ZnBeSe₂ in P4̄m2, no. 115
functional: r²SCAN
refractive indices for light polarised (across c): 2.437
refractive indices for light polarised (along c): 2.458

W₂MoTe₆ in P3m1, no. 156
functional: r²SCAN
refractive indices for light polarised (across c): 4.165
refractive indices for light polarised (along c): 2.606

Ag₂MgGeS₄ in Pmn2₁, no. 31
functional: r²SCAN
refractive indices for light polarised (along a): 2.292
refractive indices for light polarised (along b): 2.398
refractive indices for light polarised (along c): 2.406

Zn₂Ga₂O₅ in R3m, no. 160
functional: r²SCAN
refractive indices for light polarised (across c): 2.016
refractive indices for light polarised (along c): 2.008

InAsS₄ in I4̄, no. 82
functional: r²SCAN
refractive indices for light polarised (across c): 2.325
refractive indices for light polarised (along c): 2.392

SiSeS in Ima2, no. 46
functional: r²SCAN
refractive indices for light polarised (along a): 2.316
refractive indices for light polarised (along b): 1.928
refractive indices for light polarised (along c): 1.972

SrCaMgP₂ in Cmc2₁, no. 36
functional: r²SCAN
refractive indices for light polarised (along a): 2.671
refractive indices for light polarised (along b): 2.650
refractive indices for light polarised (along c): 2.665

CaMg₂BiP in P3m1, no. 156
functional: r²SCAN and r²SCAN+rVV10
refractive indices for light polarised (across c): 2.968
refractive indices for light polarised (along c): 3.010

rhombohedral CsGeCl3 in R3m
functional: r²SCAN and r²SCAN+rVV10
refractive indices for light polarised (across c): 1.996
refractive indices for light polarised (along c): 1.947

HgBeS₂ in Cm, no. 8
functional: r²SCAN
refractive indices for light polarised (at θ = 84° from z and φ = 0° from x): 2.526
refractive indices for light polarised (along b): 2.546
refractive indices for light polarised (at θ = 6° from z and φ = 180° from x): 2.701

CaLaMgTaO6 in Pc
functional: r²SCAN
refractive indices for light polarised (at θ = 22° from z and φ = 180° from x): 2.027
refractive indices for light polarised (along b): 2.036
refractive indices for light polarised (at θ = 68° from z and φ = 0° from x): 2.054

C₅H₉DyN₂O₈ in C222₁, no. 20
functional: r²SCAN
refractive indices for light polarised (along a): 1.576
refractive indices for light polarised (along b): 1.614
refractive indices for light polarised (along c): 1.540

Hf3SnO8 in P2
functional: r²SCAN
refractive indices for light polarised (along b): 2.043
refractive indices for light polarised (at θ = 88° from z and φ = 180° from x): 2.078
refractive indices for light polarised (at θ = 2° from z and φ = 0° from x): 2.111

MgGa₂SnAs₄ in I4̄2m, no. 121
functional: r²SCAN
refractive indices for light polarised (across c): 3.304
refractive indices for light polarised (along c): 3.350

Mg(IO3)2 in P21
functional: r²SCAN
refractive indices for light polarised (along b): 1.789
refractive indices for light polarised (at θ = 69° from z and φ = 180° from x): 1.883
refractive indices for light polarised (at θ = 21° from z and φ = 0° from x): 1.897

CsDySiS₄ in P2₁2₁2₁, no. 19
functional: r²SCAN
refractive indices for light polarised (along a): 2.161
refractive indices for light polarised (along b): 2.120
refractive indices for light polarised (along c): 1.953

Ag₂SiTe₂Se in Cmc2₁, no. 36
functional: r²SCAN
refractive indices for light polarised (along a): 3.127
refractive indices for light polarised (along b): 2.983
refractive indices for light polarised (along c): 3.234

Nb3SBr7 in P3m1
functional: r²SCAN and r²SCAN+rVV10
refractive indices for light polarised (across c): 2.639
refractive indices for light polarised (along c): 2.216

ZrSe₂ in P6₃mc, no. 186
functional: r²SCAN and r²SCAN+rVV10
refractive indices for light polarised (across c): 3.524
refractive indices for light polarised (along c): 2.400

Rb(HF)(H₂PO₄) in Pna2₁, no. 33
functional: r²SCAN
refractive indices for light polarised (along a): 1.473
refractive indices for light polarised (along b): 1.485
refractive indices for light polarised (along c): 1.445

AgCuAl₂Te₄ in I4̄2m, no. 121
functional: r²SCAN and r²SCAN+rVV10
refractive indices for light polarised (across c): 2.835
refractive indices for light polarised (along c): 2.904

Ag₅BiF₈ in I4̄, no. 82
functional: r²SCAN
refractive indices for light polarised (across c): 1.946
refractive indices for light polarised (along c): 1.977

Y6Al2SiS14 in P3
functional: r²SCAN
refractive indices for light polarised (across c): 2.527
refractive indices for light polarised (along c): 2.501

LuYO₃ in C2, no. 5
functional: r²SCAN
refractive indices for light polarised (along b): 1.950
refractive indices for light polarised (at θ = 47° from z and φ = 180° from x): 1.951
refractive indices for light polarised (at θ = 43° from z and φ = 0° from x): 1.953

BaCa₂SbAs in P4mm, no. 99
functional: r²SCAN
refractive indices for light polarised (across c): 2.522
refractive indices for light polarised (along c): 2.431

ordered WSe₀.₅S₁.₅ in Pm, no. 6
functional: r²SCAN
refractive indices for light polarised (at θ = 0° from z and φ = 0° from x): 2.388
refractive indices for light polarised (along a): 3.688
refractive indices for light polarised (along b): 3.691

ScIn₃S₆ in R3, no. 146
functional: r²SCAN
refractive indices for light polarised (across c): 2.791
refractive indices for light polarised (along c): 2.770

BeGeAsP in I212121
functional: r²SCAN
refractive indices for light polarised (along a): 3.222
refractive indices for light polarised (along b): 3.218
refractive indices for light polarised (along c): 3.204

ordered MgTe₀.₇₅S₀.₂₅ in Pmm2, no. 25
functional: r²SCAN
refractive indices for light polarised (along a): 2.187
refractive indices for light polarised (along b): 2.188
refractive indices for light polarised (along c): 2.186

Sr₃Ga₃SbSi₂O₁₄ in P321, no. 150
functional: r²SCAN
refractive indices for light polarised (across c): 1.753
refractive indices for light polarised (along c): 1.777

Zn₂GeSiAs₄ in I4̄, no. 82
functional: r²SCAN
refractive indices for light polarised (across c): 3.470
refractive indices for light polarised (along c): 3.521

Al2TeSe2 in I41md
functional: r²SCAN and r²SCAN+rVV10
refractive indices for light polarised (across c): 2.361
refractive indices for light polarised (along c): 2.299